Relaxed structures from a DFT study of these cases:
- C on O's site with added H near the interface of amorphous SiO2 on amorphous InGaZnO4 (model 2)
- C on O's site near the interface of amorphous SiO2 on amorphous InGaZnO4 (model 2)

They can include metastable forms and reference structures, such as a clean host or a free molecule. Learned potentials proposed many of the starting structures, and made any amorphous part.

A periodic cell (CGa20HIn20O149Si35Zn20, charge +5), relaxed in r2SCAN:
246
Lattice="11 0 0 0 11 0 0 0 26.7144" pbc="T T T"
O 3.438 9.059 0.047
In 8.334 5.844 0.065
Zn 8.973 1.157 0.197
O 6.952 1.493 0.195
Zn 10.732 3.527 0.519
O 7.162 3.998 0.566
O 6.561 6.915 0.707
Zn 5.804 0.176 0.861
O 6.679 9.48 0.873
O 9.671 10.522 0.941
Zn 2.657 7.568 1.095
Ga 2.489 10.464 1.062
O 9.648 7.787 1.162
Zn 2.394 2.46 1.693
O 3.803 6.241 1.746
O 1.456 9.058 1.817
O 4.18 10.988 1.766
O 9.603 2.429 1.86
O 1.06 4.032 1.942
O 9.04 5.35 2.041
O 1.581 0.775 2.147
Zn 10.661 6.627 2.241
In 8.402 9.197 2.168
Zn 10.544 0.601 2.395
In 7.863 3.462 2.522
In 5.6 6.675 2.576
O 3.462 3.224 3.065
In 2.728 5.15 3.145
O 1.271 6.736 3.288
O 6.63 2.014 3.363
O 7.32 7.673 3.377
Ga 4.565 10.22 3.426
In 10.939 3.362 3.544
O 8.962 10.726 3.501
O 6.705 5.08 3.623
Ga 1.688 8.57 3.614
Ga 8.386 6.049 3.702
O 3.574 8.68 3.748
O 6.352 10.182 3.818
Zn 4.846 2.343 4.017
Zn 1.925 0.746 4.215
Ga 7.431 0.636 4.298
O 0.165 1.508 4.308
O 9.178 4.099 4.326
O 9.801 7.016 4.305
O 3.856 0.576 4.468
O 4.389 6.179 4.503
O 0.992 9.905 4.699
O 1.527 4.491 5.004
Zn 6.927 8.675 5.119
Zn 10.087 10.957 5.153
Ga 5.775 5.144 5.33
In 0.304 6.247 5.426
Ga 3.751 7.637 5.534
O 8.616 1.276 5.602
O 4.65 3.595 5.675
O 1.851 7.686 5.75
Ga 2.801 3.522 6.035
O 5.022 8.963 6.037
O 6.694 6.786 6.15
O 8.383 9.549 6.132
O 6.133 0.992 6.304
O 2.428 1.723 6.336
In 9.013 3.198 6.261
O 7.138 4.294 6.425
In 4.306 0.047 6.48
Ga 1.198 9.406 6.554
O 9.75 5.361 6.812
O 10.991 10.88 6.961
Zn 7.806 0.376 7.22
Zn 6.108 2.759 7.193
Ga 7.931 5.889 7.208
O 4.017 6.65 7.256
Ga 0.886 1.422 7.365
O 10.799 2.901 7.359
O 2.744 9.94 7.404
Zn 5.624 7.762 7.545
Ga 9.258 8.918 7.577
O 0.053 8.373 7.714
O 2.668 4.011 7.833
O 7.99 2.281 8.131
Zn 0.078 4.615 8.081
O 8.56 7.372 8.31
Ga 2.973 5.74 8.394
O 4.524 0.702 8.649
Zn 3.337 2.386 8.793
O 8.453 10.182 8.776
O 1.184 6.013 8.868
O 5.34 3.243 8.974
O 7.136 5.519 9.004
O 1.649 1.402 9.077
O 5.497 8.789 9.114
In 3.689 9.859 9.269
Ga 0.714 7.848 9.391
Ga 8.709 2.83 9.698
Ga 5.701 4.819 9.838
Ga 8.7 6.283 9.832
O 9.542 4.545 9.866
O 2.562 8.118 9.929
Zn 9.852 10.81 9.982
O 3.923 5.549 10.079
O 10.037 1.691 10.246
In 7.13 9.242 10.236
In 5.556 1.543 10.296
O 0.159 9.42 10.435
Ga 0.796 2.089 10.529
O 10.488 6.951 10.624
Zn 0.254 5.223 10.761
O 3.734 2.489 10.952
O 7.485 2.334 11.109
O 1.369 3.791 11.067
O 7.971 7.424 11.128
Ga 3.543 7.288 11.323
O 3.517 10.724 11.258
Ga 3.182 4.255 11.445
O 6.155 10.819 11.374
O 8.745 10.05 11.544
O 5.993 4.927 11.68
In 1.605 10.058 11.745
O 5.242 7.955 11.881
O 1.075 1.094 12.037
In 9.774 8.343 12.146
O 2.738 5.923 12.375
In 7.745 0.575 12.559
Zn 7.03 3.613 12.591
In 6.711 6.66 12.642
O 2.797 8.475 12.663
In 4.586 9.766 12.811
In 2.853 1.719 12.863
O 3.693 3.614 13.191
O 8.23 5.129 13.388
O 10.635 6.524 13.385
Zn 1.479 7.287 13.539
O 0.41 9.227 13.464
O 6.533 2.086 13.633
O 8.229 7.863 13.776
O 2.522 10.865 13.929
Si 9.522 5.684 14.14
O 5.782 10.691 14.221
O 8.759 0.237 14.283
In 3.674 5.317 14.255
O 5.539 6.334 14.456
Si 1.258 10.106 14.616
Si 5.852 1.192 14.812
O 1.909 2.58 14.853
O 10.223 4.321 14.882
H 1.155 2.034 15.137
O 4.332 1.683 15.175
O 2.374 6.635 15.22
O 0.183 0.09 15.331
Si 8.364 8.005 15.368
Si 9.599 10.726 15.514
O 9.091 6.429 15.718
O 1.8 9.1 15.749
O 4.354 8.284 15.78
O 9.4 9.114 15.821
Si 3.177 2.516 15.925
O 9.114 2.796 15.932
Si 5.537 7.185 15.868
C 9.597 3.95 15.964
O 6.962 7.906 16.134
O 6.732 1.449 16.158
O 3.783 4.049 16.167
Si 2.799 7.92 16.171
O 9.081 0.432 16.894
Si 8.124 1.69 16.889
O 5.188 6.093 17
Si 9.239 5.454 17.181
O 2.579 1.939 17.254
Si 4.546 4.707 17.517
O 2.719 7.624 17.723
O 7.861 5.058 17.852
O 5.699 3.696 17.997
O 10.274 6.143 18.14
O 0.463 0.763 18.347
O 7.981 2.457 18.263
Si 1.739 1.746 18.632
Si 7.167 3.793 18.676
O 3.472 4.902 18.658
O 1.195 3.173 19.158
Si 2.498 7.935 19.305
O 9.765 9.704 19.286
Si 10.681 0.029 19.591
O 2.802 1.079 19.633
O 0.966 7.524 19.596
O 2.918 9.444 19.625
Si 10.716 6.536 19.734
O 7.271 3.945 20.24
Si 3.618 5.404 20.224
O 3.421 6.992 20.209
O 9.722 1.103 20.342
O 0.003 5.111 20.437
O 9.558 7.384 20.463
Si 2.473 10.739 20.495
Si 1.091 3.902 20.619
Si 9.153 8.956 20.642
O 0.874 10.636 20.62
O 5.093 5.159 20.733
O 2.495 4.594 21.028
O 7.559 9.015 20.954
Si 6.328 4.459 21.478
O 0.795 2.753 21.704
Si 9.223 0.565 21.806
O 9.701 9.962 21.839
O 7.603 0.511 21.862
O 3.129 10.912 21.926
O 5.461 9.871 22.221
Si 7.056 9.992 22.188
O 5.765 3.192 22.286
O 7.131 5.531 22.323
O 9.88 1.479 22.954
Si 4.293 10.663 22.999
Si 0.316 2.21 23.156
O 8.703 7.423 23.343
O 9.478 4.999 23.365
Si 8.134 5.91 23.533
O 4.924 1.03 23.584
Si 5.259 2.597 23.685
O 7.651 9.722 23.678
O 1.257 1.184 24.012
O 3.875 3.313 24.199
O 0.349 3.466 24.153
O 3.662 9.82 24.212
O 0.831 5.985 24.252
Si 8.723 8.697 24.343
Si 10.654 4.879 24.444
O 6.413 2.891 24.793
O 3.13 7.269 24.804
O 10.161 9.239 24.764
O 7.454 5.67 24.946
Si 3.889 8.631 25.264
Si 1.948 6.313 25.372
O 5.481 8.365 25.37
Si 1.113 1.225 25.635
Si 3.377 3.48 25.721
O 8.047 8.208 25.769
O 2.626 4.897 25.92
O 10.135 4.893 26.005
O 10.71 1.826 26.186
O 2.316 2.286 26.252
O 1.406 10.758 26.264
Si 6.301 2.946 26.406
Si 6.607 8.255 26.497
O 1.207 7.104 26.594
O 4.676 3.162 26.701
In 10.903 9.025 26.654

A periodic cell (CGa20HIn20O149Si35Zn20, charge +5), relaxed in r2SCAN:
246
Lattice="11 0 0 0 11 0 0 0 26.7144" pbc="T T T"
O 3.418 9.081 0
In 8.343 5.873 0.096
Zn 8.979 1.155 0.212
O 6.952 1.503 0.193
Zn 10.718 3.535 0.535
O 7.164 4.008 0.569
O 6.54 6.933 0.694
Zn 5.807 0.2 0.884
O 6.663 9.494 0.879
O 9.674 10.514 0.951
Zn 2.673 7.577 1.072
Ga 2.487 10.466 1.062
O 9.638 7.771 1.152
Zn 2.382 2.454 1.702
O 3.801 6.249 1.744
O 1.47 9.048 1.814
O 4.178 10.971 1.769
O 9.595 2.418 1.862
O 1.051 4.019 1.954
O 9.042 5.338 2.051
O 1.577 0.767 2.153
In 8.389 9.191 2.167
Zn 10.645 6.63 2.268
Zn 10.533 0.591 2.416
In 7.856 3.445 2.527
In 5.599 6.67 2.578
O 3.485 3.231 3.031
In 2.728 5.145 3.141
O 1.271 6.723 3.284
O 6.62 1.99 3.361
O 7.326 7.657 3.372
Ga 4.563 10.202 3.429
O 8.943 10.714 3.505
In 10.939 3.348 3.565
O 6.699 5.064 3.613
Ga 1.697 8.547 3.613
Ga 8.381 6.028 3.714
O 3.579 8.663 3.76
O 6.346 10.161 3.828
Zn 4.834 2.33 4.011
Zn 1.916 0.715 4.222
Ga 7.409 0.623 4.328
O 0.157 1.481 4.309
O 9.166 4.078 4.328
O 9.806 6.99 4.305
O 3.849 0.559 4.469
O 4.389 6.161 4.506
O 0.985 9.874 4.695
O 1.526 4.467 4.995
Zn 6.939 8.658 5.124
Zn 10.068 10.913 5.156
Ga 5.771 5.113 5.322
In 0.306 6.223 5.438
O 8.62 1.255 5.612
Ga 3.758 7.615 5.552
O 4.64 3.568 5.664
O 1.854 7.652 5.751
Ga 2.795 3.505 6.043
O 6.713 6.764 6.123
O 5.038 8.933 6.052
O 8.407 9.523 6.133
O 6.15 0.955 6.294
O 2.427 1.702 6.348
In 9.001 3.18 6.269
O 7.124 4.265 6.413
In 4.315 0.01 6.472
Ga 1.19 9.37 6.551
O 9.751 5.346 6.805
O 10.986 10.848 6.956
Zn 7.828 0.366 7.241
Zn 6.112 2.72 7.199
Ga 7.946 5.876 7.189
Ga 0.863 1.403 7.346
O 10.804 2.896 7.32
O 4.027 6.633 7.27
O 2.747 9.885 7.377
Zn 5.665 7.716 7.549
Ga 9.275 8.898 7.588
O 0.067 8.341 7.727
O 2.68 3.997 7.835
O 8.007 2.281 8.138
Zn 0.037 4.586 8.111
O 8.572 7.357 8.321
Ga 2.96 5.734 8.403
O 4.485 0.617 8.616
Zn 3.305 2.326 8.758
O 8.486 10.176 8.781
O 7.141 5.504 8.932
O 1.165 5.967 8.877
O 5.316 3.148 8.974
O 1.585 1.403 9.069
O 5.559 8.739 9.122
In 3.701 9.717 9.221
Ga 0.732 7.819 9.414
Ga 8.632 2.811 9.76
Ga 5.729 4.754 9.75
Ga 8.68 6.255 9.843
O 9.526 4.524 9.882
O 2.612 7.974 9.903
Zn 9.914 10.794 9.971
O 3.954 5.48 10.061
In 5.447 1.379 10.306
O 9.982 1.689 10.332
In 7.184 9.212 10.254
O 0.254 9.429 10.422
Ga 0.766 2.093 10.537
O 10.506 6.949 10.649
Zn 0.251 5.214 10.795
O 3.643 2.39 10.939
O 7.337 2.252 11.089
O 1.371 3.777 11.108
O 7.995 7.407 11.148
O 3.589 10.601 11.164
Ga 3.22 4.221 11.341
Ga 3.555 7.239 11.377
O 6.207 4.925 11.524
O 8.812 10.051 11.532
O 6.2 10.729 11.461
In 1.664 10.107 11.769
O 1.096 1.118 12.04
O 5.259 7.845 11.954
In 9.797 8.337 12.17
O 2.692 5.849 12.365
In 7.848 0.637 12.505
Zn 6.224 3.393 12.57
In 6.769 6.564 12.675
O 2.815 8.462 12.67
In 4.654 9.735 12.777
In 2.755 1.888 12.992
O 4.182 3.674 12.972
O 10.659 6.542 13.431
O 8.22 5.197 13.518
Zn 1.487 7.314 13.544
O 0.431 9.236 13.465
O 6.468 1.895 13.664
O 8.235 7.919 13.795
O 2.486 10.927 13.914
In 3.489 5.132 14.242
Si 9.553 5.692 14.181
O 8.724 0.192 14.291
O 5.63 10.54 14.415
O 5.455 6.222 14.513
O 2.227 3.183 14.649
Si 1.259 10.131 14.624
Si 5.773 1.067 14.888
O 10.252 4.336 14.937
O 4.286 1.678 15.228
O 2.345 6.591 15.23
O 0.166 0.049 15.368
Si 8.385 8.016 15.377
Si 9.589 10.724 15.525
O 1.85 9.098 15.725
O 9.136 6.46 15.786
Si 5.552 7.154 15.816
Si 3.158 2.657 15.853
O 9.04 2.822 15.896
O 4.339 8.162 15.948
O 9.382 9.123 15.892
C 9.58 3.95 15.976
O 6.967 7.852 16.13
O 6.679 1.435 16.213
O 3.99 4.082 16.248
Si 2.743 7.862 16.197
O 9.061 0.451 16.891
Si 8.104 1.702 16.87
O 2.388 2.105 17.108
Si 9.266 5.462 17.205
O 5.505 6.041 17.174
H 6.436 5.938 17.536
Si 4.617 4.617 17.637
O 2.61 7.556 17.748
O 7.841 5.114 17.902
O 5.765 3.666 18.185
O 10.287 6.093 18.216
O 0.401 0.829 18.316
O 8.067 2.485 18.26
Si 1.687 1.806 18.54
O 3.508 4.964 18.682
Si 7.267 3.769 18.78
O 1.206 3.214 19.178
Si 2.478 7.937 19.327
O 9.784 9.722 19.291
O 2.808 1.085 19.451
Si 10.674 0.073 19.573
O 2.907 9.455 19.578
O 0.969 7.52 19.696
Si 10.72 6.527 19.803
O 3.454 7.029 20.225
O 9.712 1.13 20.344
O 7.383 3.959 20.333
Si 3.653 5.444 20.267
Si 2.494 10.795 20.401
O 0.021 5.114 20.523
O 9.548 7.395 20.482
Si 9.172 8.979 20.648
O 0.899 10.709 20.576
Si 1.123 3.91 20.652
O 5.155 5.174 20.697
O 7.577 9.042 20.948
O 2.536 4.612 21.046
Si 6.359 4.482 21.519
O 0.851 2.744 21.72
O 3.184 -0.001 21.817
Si 9.234 0.585 21.811
O 9.725 9.986 21.839
O 7.614 0.533 21.864
O 5.47 9.889 22.191
Si 7.063 10.014 22.182
O 5.755 3.217 22.292
O 7.112 5.577 22.369
Si 4.288 10.687 22.945
O 9.895 1.5 22.952
Si 0.336 2.217 23.167
O 9.469 5.01 23.381
O 8.717 7.445 23.363
O 4.923 1.037 23.567
Si 8.141 5.94 23.569
Si 5.253 2.604 23.691
O 7.655 9.743 23.669
O 1.268 1.19 24.024
O 3.633 9.815 24.128
O 3.868 3.314 24.201
O 0.354 3.479 24.151
O 0.829 5.993 24.242
Si 8.723 8.726 24.356
Si 10.654 4.888 24.453
O 6.412 2.901 24.791
O 3.135 7.277 24.772
O 10.159 9.271 24.776
O 7.462 5.7 24.978
Si 3.877 8.655 25.22
O 5.474 8.409 25.349
Si 1.952 6.327 25.354
Si 1.11 1.236 25.647
Si 3.374 3.49 25.727
O 8.033 8.248 25.774
O 2.63 4.913 25.91
O 10.139 4.904 26.013
O 10.703 1.839 26.183
O 2.312 2.299 26.259
O 1.398 10.77 26.272
Si 6.305 2.959 26.408
Si 6.587 8.279 26.492
O 1.217 7.125 26.571
O 4.678 3.174 26.696
In 10.907 9.024 26.663

A periodic cell (CGa20In20O149Si35Zn20, charge +4), relaxed in HSE06:
245
Lattice="11 0 0 0 11 0 0 0 26.7144" pbc="T T T"
In 8.312 5.797 0.066
Zn 8.986 1.148 0.203
O 6.938 1.466 0.189
Zn 10.726 3.526 0.532
O 7.157 3.961 0.568
O 6.559 6.9 0.694
Zn 5.806 0.135 0.858
O 6.703 9.454 0.87
O 9.695 10.518 0.946
Zn 2.691 7.586 1.056
Ga 2.497 10.47 1.063
O 9.682 7.802 1.172
Zn 2.393 2.467 1.71
O 9.582 2.419 1.843
O 3.816 6.273 1.769
O 1.494 9.052 1.811
O 4.195 10.928 1.779
O 1.043 4.016 1.968
O 9.018 5.339 2.024
O 1.614 0.774 2.157
In 8.422 9.178 2.156
Zn 10.654 6.619 2.264
Zn 10.553 0.598 2.404
In 7.859 3.436 2.53
In 5.617 6.661 2.581
O 3.507 3.262 3.017
In 2.743 5.16 3.152
O 1.292 6.733 3.276
O 6.627 1.999 3.375
O 7.328 7.658 3.366
Ga 4.557 10.206 3.459
O 8.938 10.695 3.492
In 10.94 3.349 3.569
O 6.702 5.068 3.617
Ga 1.703 8.555 3.613
Ga 8.377 6.028 3.688
O 3.571 8.675 3.79
O 6.337 10.165 3.856
Zn 4.829 2.337 4.031
Ga 7.427 0.614 4.295
Zn 1.91 0.723 4.267
O 0.13 1.471 4.256
O 9.162 4.058 4.307
O 9.825 6.95 4.263
O 3.861 0.561 4.502
O 4.391 6.172 4.514
O 0.987 9.871 4.7
O 1.521 4.483 4.983
Zn 6.936 8.657 5.138
Zn 10.057 10.912 5.159
Ga 5.768 5.119 5.328
In 0.307 6.225 5.429
O 8.597 1.252 5.602
Ga 3.741 7.614 5.569
O 4.628 3.59 5.657
O 1.832 7.654 5.76
Ga 2.788 3.525 6.049
O 6.697 6.757 6.133
O 5.031 8.925 6.062
O 8.421 9.513 6.141
O 2.365 1.734 6.283
In 8.98 3.177 6.253
O 6.131 0.961 6.359
O 7.123 4.265 6.417
In 4.333 10.99 6.503
Ga 1.187 9.39 6.566
O 9.734 5.37 6.767
O 0 10.881 6.94
Zn 6.123 2.725 7.243
Ga 7.934 5.876 7.196
Zn 7.825 0.368 7.25
Ga 0.845 1.45 7.338
O 10.786 2.937 7.278
O 3.986 6.644 7.286
O 2.754 9.887 7.386
Zn 5.631 7.702 7.569
Ga 9.264 8.895 7.612
O 2.695 4.007 7.83
O 0.064 8.385 7.755
O 8.024 2.296 8.138
Zn 10.952 4.617 8.131
O 8.584 7.338 8.315
Ga 2.929 5.739 8.43
O 4.447 0.629 8.647
Zn 3.298 2.357 8.802
O 8.476 10.168 8.795
O 7.092 5.542 8.932
O 1.131 5.975 8.882
O 5.323 3.149 9.008
O 1.559 1.471 9.052
O 5.558 8.786 9.105
In 3.688 9.719 9.245
Ga 0.716 7.833 9.438
Ga 8.613 2.804 9.78
Ga 5.705 4.764 9.775
O 9.488 4.541 9.872
Ga 8.635 6.274 9.858
O 2.602 7.963 9.905
Zn 9.894 10.796 10.008
O 3.927 5.463 10.068
In 5.409 1.386 10.34
O 9.984 1.703 10.322
In 7.154 9.231 10.277
O 0.259 9.449 10.437
Ga 0.761 2.118 10.547
O 10.468 6.976 10.658
Zn 0.204 5.234 10.831
O 3.622 2.405 10.966
O 7.322 2.242 11.091
O 1.347 3.805 11.114
O 7.95 7.427 11.15
O 3.564 10.576 11.176
Ga 3.197 4.237 11.387
Ga 3.522 7.253 11.406
O 6.186 4.948 11.537
O 8.78 10.053 11.546
O 6.171 10.741 11.458
In 1.642 10.121 11.803
O 5.228 7.869 11.943
O 1.103 1.137 12.032
In 9.764 8.343 12.2
O 2.707 5.856 12.396
In 7.796 0.629 12.53
Zn 6.215 3.43 12.603
In 6.731 6.59 12.704
O 2.776 8.468 12.681
In 4.612 9.723 12.803
In 2.711 1.907 13.047
O 4.151 3.682 13
O 10.643 6.529 13.417
O 8.206 5.216 13.477
O 0.398 9.241 13.464
Zn 1.471 7.297 13.587
O 6.461 1.921 13.669
O 8.249 7.908 13.793
O 2.442 10.924 13.908
Si 9.518 5.708 14.178
O 8.723 0.197 14.277
In 3.55 5.159 14.295
O 5.624 10.578 14.365
O 5.465 6.255 14.485
Si 1.225 10.122 14.632
O 2.195 3.156 14.673
Si 5.755 1.088 14.883
O 10.202 4.325 14.899
O 4.266 1.68 15.213
O 2.359 6.6 15.236
O 0.139 0.041 15.374
Si 8.354 8.013 15.383
Si 9.56 10.725 15.526
O 1.821 9.085 15.713
O 9.121 6.46 15.767
O 4.343 8.236 15.803
Si 3.153 2.667 15.871
O 9.025 2.836 15.922
Si 5.522 7.135 15.864
O 9.351 9.128 15.882
C 9.57 3.958 15.961
O 6.937 7.885 16.097
O 6.668 1.424 16.198
O 3.954 4.079 16.243
Si 2.791 7.892 16.163
O 9.038 0.46 16.883
Si 8.076 1.709 16.882
O 2.396 2.067 17.111
O 5.277 6.131 17.098
Si 9.28 5.464 17.196
Si 4.64 4.741 17.586
O 2.683 7.608 17.718
O 7.939 5.069 17.935
O 5.762 3.728 18.11
O 10.339 6.134 18.148
O 0.423 0.813 18.321
O 7.994 2.451 18.278
Si 1.706 1.794 18.542
Si 7.239 3.802 18.734
O 3.521 4.914 18.692
O 1.21 3.191 19.181
Si 2.521 7.934 19.296
O 9.798 9.729 19.276
O 2.821 1.076 19.461
Si 10.698 0.063 19.572
O 1.001 7.527 19.638
O 2.944 9.447 19.585
Si 10.751 6.539 19.734
Si 3.65 5.424 20.244
O 3.46 7.013 20.21
O 9.742 1.117 20.349
O 7.335 3.943 20.301
O 9.589 7.4 20.443
Si 2.514 10.778 20.395
O 0.026 5.125 20.462
Si 1.119 3.922 20.631
Si 9.195 8.97 20.619
O 0.92 10.688 20.573
O 5.119 5.17 20.769
O 7.604 9.027 20.931
O 2.517 4.624 21.043
Si 6.353 4.461 21.497
O 0.828 2.779 21.724
Si 9.259 0.566 21.803
O 9.743 9.968 21.823
O 3.204 10.98 21.813
O 7.643 0.51 21.869
O 5.503 9.881 22.176
Si 7.096 9.991 22.166
O 5.786 3.191 22.296
O 7.134 5.541 22.349
Si 4.317 10.669 22.924
O 9.912 1.477 22.952
Si 0.339 2.22 23.159
O 9.482 4.986 23.384
O 8.732 7.407 23.357
Si 8.148 5.905 23.546
O 4.934 1.017 23.563
Si 5.27 2.582 23.679
O 7.675 9.702 23.657
O 1.276 1.195 24.017
O 3.675 9.789 24.107
O 3.887 3.294 24.192
O 0.352 3.463 24.168
O 0.842 5.974 24.243
Si 8.737 8.685 24.344
Si 10.663 4.876 24.454
O 6.417 2.864 24.794
O 3.152 7.267 24.757
O 10.165 9.23 24.779
O 7.458 5.666 24.951
Si 3.897 8.64 25.207
Si 1.972 6.319 25.341
O 5.487 8.38 25.365
Si 1.122 1.242 25.637
Si 3.388 3.481 25.708
O 8.049 8.2 25.761
O 2.661 4.91 25.892
O 10.142 4.9 26.011
O 10.718 1.833 26.183
O 2.318 2.306 26.247
O 1.412 10.78 26.27
Si 6.298 2.916 26.404
Si 6.613 8.239 26.488
O 1.244 7.12 26.555
O 4.679 3.153 26.686
In 10.918 9.026 26.658
O 3.427 9.087 26.688

A periodic cell (CGa20In20O149Si35Zn20, charge +3, net moment 1 μB), relaxed in HSE06:
245
Lattice="11 0 0 0 11 0 0 0 26.7144" pbc="T T T"
O 3.457 9.054 0.045
In 8.308 5.764 0.053
Zn 8.994 1.155 0.212
O 6.946 1.451 0.186
Zn 10.741 3.522 0.528
O 7.167 3.94 0.559
O 6.593 6.881 0.72
Zn 5.826 0.119 0.874
O 6.731 9.443 0.878
O 9.705 10.533 0.959
Zn 2.669 7.569 1.11
Ga 2.511 10.468 1.077
O 9.694 7.833 1.206
Zn 2.405 2.471 1.71
O 9.589 2.433 1.835
O 3.842 6.258 1.762
O 1.485 9.068 1.823
O 4.208 10.947 1.784
O 1.059 4.022 1.953
O 9.028 5.343 2.015
O 1.631 0.781 2.157
In 8.435 9.197 2.193
Zn 10.669 6.621 2.257
Zn 10.567 0.616 2.411
In 7.87 3.437 2.536
In 5.629 6.663 2.596
O 3.504 3.263 3.03
In 2.759 5.169 3.154
O 1.321 6.744 3.233
O 6.638 2.008 3.382
O 7.344 7.655 3.384
Ga 4.572 10.213 3.46
O 8.937 10.726 3.505
In 10.961 3.379 3.564
O 6.72 5.069 3.621
Ga 1.706 8.562 3.63
Ga 8.399 6.028 3.688
O 3.583 8.681 3.773
O 6.357 10.169 3.831
Zn 4.841 2.346 4.033
O 0.147 1.499 4.234
Zn 1.934 0.757 4.281
O 9.183 4.084 4.302
O 9.853 6.952 4.258
Ga 7.41 0.633 4.351
O 3.889 0.566 4.51
O 4.407 6.181 4.506
O 1 9.905 4.691
O 1.528 4.517 4.978
Zn 6.944 8.662 5.14
Zn 10.081 10.938 5.142
Ga 5.784 5.126 5.334
In 0.308 6.244 5.466
O 8.648 1.285 5.597
O 4.646 3.602 5.649
Ga 3.755 7.628 5.555
O 1.84 7.684 5.706
Ga 2.801 3.554 6.038
O 5.055 8.935 6.04
O 6.691 6.753 6.146
O 8.434 9.524 6.117
O 2.356 1.768 6.23
O 6.199 0.961 6.282
In 9.023 3.206 6.253
O 7.149 4.272 6.417
In 4.388 10.997 6.505
Ga 1.202 9.424 6.553
O 9.734 5.386 6.784
O 0.013 10.905 6.927
Zn 7.889 0.392 7.247
Zn 6.181 2.717 7.236
Ga 7.918 5.875 7.223
Ga 0.868 1.469 7.328
O 10.831 2.974 7.273
O 3.977 6.667 7.258
O 2.779 9.907 7.357
Zn 5.618 7.707 7.572
Ga 9.275 8.9 7.586
O 0.071 8.377 7.699
O 2.737 4.039 7.813
O 8.081 2.296 8.112
Zn 10.966 4.641 8.159
O 8.571 7.359 8.3
Ga 2.951 5.768 8.443
O 4.519 0.669 8.607
Zn 3.346 2.398 8.768
O 8.496 10.174 8.769
O 1.145 6.01 8.861
O 1.626 1.445 9.009
O 5.473 3.177 8.995
O 7.081 5.569 8.985
O 5.55 8.816 9.081
In 3.689 9.79 9.239
Ga 0.736 7.869 9.408
Ga 8.691 2.802 9.746
Ga 8.648 6.305 9.847
O 2.625 7.985 9.85
O 9.502 4.569 9.857
Ga 5.706 4.766 9.861
Zn 9.91 10.795 9.999
O 3.935 5.502 10.075
O 10.072 1.698 10.203
In 7.155 9.25 10.235
O 0.324 9.507 10.34
In 5.414 1.506 10.378
Ga 0.838 2.118 10.494
O 10.455 7.031 10.625
O 3.64 2.532 10.754
Zn 0.179 5.287 10.866
O 7.488 2.299 11.133
O 1.291 3.83 11.066
O 7.911 7.414 11.14
O 3.527 10.619 11.152
Ga 3.137 4.204 11.399
Ga 3.511 7.261 11.361
O 6.163 10.799 11.361
O 8.772 10.026 11.518
O 6.043 4.887 11.674
In 1.617 10.126 11.803
O 5.203 7.914 11.912
O 1.061 1.148 12.016
In 9.684 8.294 12.245
O 2.699 5.886 12.37
In 7.725 0.568 12.549
O 2.743 8.475 12.643
Zn 7.048 3.583 12.668
In 6.662 6.616 12.688
In 4.56 9.761 12.76
O 3.661 3.54 13.084
O 10.559 6.462 13.339
In 2.356 1.921 13.361
O 8.198 5.114 13.398
O 0.34 9.157 13.445
Zn 1.434 7.229 13.522
O 6.44 2.018 13.597
O 8.138 7.891 13.767
O 2.336 10.854 13.919
O 8.703 0.131 14.233
Si 9.531 5.551 14.179
O 5.625 10.672 14.23
In 3.55 5.151 14.294
O 5.436 6.228 14.476
Si 1.134 10.03 14.637
Si 5.73 1.177 14.808
O 10.301 4.302 14.891
O 1.929 2.956 15.062
O 4.22 1.701 15.177
O 2.329 6.571 15.2
Si 8.322 7.941 15.362
O 0.075 10.976 15.368
Si 9.487 10.696 15.529
O 9.076 6.412 15.688
O 1.744 9.019 15.725
O 8.768 2.938 15.814
O 4.301 8.223 15.753
Si 5.487 7.128 15.853
O 9.288 9.09 15.859
Si 3.153 2.611 16.015
O 6.617 1.411 16.143
C 9.677 3.904 16.053
Si 2.757 7.853 16.139
O 6.901 7.861 16.084
O 3.926 4.077 16.243
O 8.981 0.488 16.839
Si 8.053 1.787 16.771
O 5.223 6.141 17.09
Si 9.305 5.36 17.152
O 2.724 1.963 17.382
Si 4.62 4.74 17.587
O 2.692 7.578 17.699
O 7.957 5.055 17.949
O 5.749 3.742 18.1
O 10.309 6.158 18.097
O 7.948 2.412 18.242
O 0.51 0.79 18.368
Si 1.785 1.77 18.672
Si 7.244 3.78 18.699
O 3.512 4.911 18.708
O 1.236 3.188 19.207
Si 2.502 7.924 19.269
O 9.765 9.742 19.266
Si 10.703 0.047 19.574
O 0.981 7.522 19.598
O 2.912 9.445 19.555
O 2.793 1.086 19.727
Si 10.718 6.54 19.668
O 3.443 7.024 20.204
O 7.309 3.918 20.277
Si 3.638 5.436 20.252
O 9.764 1.113 20.361
O 0.006 5.136 20.424
O 9.574 7.403 20.415
Si 2.467 10.695 20.483
Si 1.104 3.948 20.634
Si 9.174 8.966 20.603
O 0.872 10.59 20.609
O 5.104 5.189 20.794
O 7.585 9.021 20.941
O 2.496 4.656 21.063
Si 6.355 4.459 21.473
O 0.803 2.814 21.74
Si 9.263 0.556 21.806
O 9.714 9.95 21.827
O 7.646 0.505 21.89
O 3.122 10.768 21.925
O 5.512 9.867 22.227
Si 7.105 9.982 22.187
O 5.788 3.202 22.295
O 7.161 5.529 22.323
O 9.918 1.462 22.962
Si 4.314 10.63 22.977
Si 0.336 2.223 23.165
O 9.502 4.981 23.38
O 8.745 7.395 23.361
O 4.887 1.036 23.521
Si 8.159 5.891 23.53
Si 5.26 2.587 23.666
O 7.686 9.688 23.68
O 1.284 1.197 24.015
O 3.892 3.316 24.196
O 0.354 3.455 24.192
O 3.736 9.813 24.232
O 0.856 5.97 24.26
Si 8.754 8.669 24.353
Si 10.674 4.875 24.458
O 6.41 2.832 24.79
O 3.155 7.27 24.791
O 10.18 9.216 24.795
O 7.462 5.638 24.931
Si 3.923 8.617 25.277
Si 1.976 6.317 25.367
O 5.507 8.325 25.405
Si 1.139 1.234 25.637
Si 3.396 3.482 25.714
O 8.074 8.165 25.77
O 2.666 4.908 25.913
O 10.147 4.899 26.013
O 10.737 1.821 26.191
O 2.331 2.303 26.246
O 1.441 10.773 26.269
Si 6.302 2.896 26.399
Si 6.647 8.217 26.512
O 1.241 7.111 26.58
O 4.687 3.148 26.69
In 10.923 9.037 26.683
